Simulation summary

Within DFT (LDA), trigonal cadmium zinc sulfide (CdZn2S3) (#156) (-1.2% biaxial strain in the (0001) plane) is found to have an energy relative to the unstrained cell of 2.600 meV/atom and a mean in-plane stress, positive in tension of -1.698 GPa.
Within rigid-ion Morse (force field), Ba2SrCaTi4O12 (I4/mmm) (+1% biaxial strain in the (110) plane) is found to have an energy relative to the unstrained cell of 1.648 meV/atom and a mean in-plane stress, positive in tension of 2.159 GPa.
Within DFT (LDA), trigonal Mg3S2Se (#164) (-2% biaxial strain in the (11-20) plane) is found to have an energy relative to the unstrained cell of 7.884 meV/atom and a mean in-plane stress, positive in tension of -3.603 GPa.
Within PET-OMat-S (machine-learned potential), rhombohedral Ga2Al3As4Sb (#160) (+3.6% biaxial strain in the (10-10) plane) is found to have an energy relative to the unstrained cell of 23.54 meV/atom and a mean in-plane stress, positive in tension of 3.985 GPa.
Within DFT (LDA), trigonal Al3SbAs2 (#156) (-4.5% biaxial strain in the (0001) plane, other dimensions held) is found to have an energy relative to the unstrained cell of 55.73 meV/atom and a mean in-plane stress, positive in tension of -8.990 GPa.
Within DFT (LDA), monoclinic lithium gallium aluminum oxide (Li2GaAlO4) (#12) (+3% biaxial strain in the (001) plane) is found to have an energy relative to the unstrained cell of 11.32 meV/atom and a mean in-plane stress, positive in tension of 7.498 GPa.
tetragonal niobium phosphide (NbP) (#109) (+1% biaxial strain in the (001) plane) was studied in PET-MAD-S 1.6+D3(BJ) (machine-learned potential), where its energy relative to the unstrained cell equals 3.144 meV/atom and its mean in-plane stress, positive in tension equals 3.153 GPa.
A sheet of MoSeTe (-0.75% biaxial strain in its plane) was studied in AM05, where its energy relative to the unstrained cell equals 1.605 meV/atom and its mean in-plane stress, positive in tension equals -1.016 N/m.
Within PET-OMat-S (machine-learned potential), monoclinic In3NP2 (#6) (-0.8% biaxial strain in the (001) plane) is found to have an energy relative to the unstrained cell of 1.388 meV/atom and a mean in-plane stress, positive in tension of -1.223 GPa.
Within DFT-PBEsol, orthorhombic cobalt nickel silicide (Co3NiSi8) (#65) (-4.5% biaxial strain in the (001) plane, other dimensions held) (remark: doubtful) is found to have an energy relative to the unstrained cell of 79.33 meV/atom.
Within GFN1-xTB (tight binding), ZnGa2O4 spinel (+1% uniaxial strain along [111]) is found to have an energy relative to the unstrained cell of 0.439 meV/atom and a uniaxial stress, positive in tension of 1.259 GPa.
In2Ga2SeTe3 (Fmm2) (+2.4% biaxial strain in the (001) plane, other dimensions held) was studied in PET-OMAD-S (machine-learned potential), where its energy relative to the unstrained cell equals 6.650 meV/atom and its mean in-plane stress, positive in tension equals 1.499 GPa.